Formula, Case, Method, Remark, "Total adsorption energy of both molecules before reaction, negative if bound [eV]", "E_rxn, isolated reactants to isolated products [eV]"
amorphous SiO2 with 4.1 OH per nm², "etch step (*O)2SiF(OH) + HF(g) + H2O(g) → (*O)2SiF2 + H2O(g) + H2O(g) (HF replacing OH, with H2O as the proton's relay), at a site where one Si atom starts bonded to F at 1.59, O at 1.59, O at 1.61, O at 1.63 Å, 1.45 nm² cell", RPBE//r²SCAN+rVV10, "not checked against measurements; one patch of a glass that a learned potential made; one site of one small amorphous model; the reference surface relaxed to a lower form; the surface is metastable, as it has a lower form", -0.53, -0.17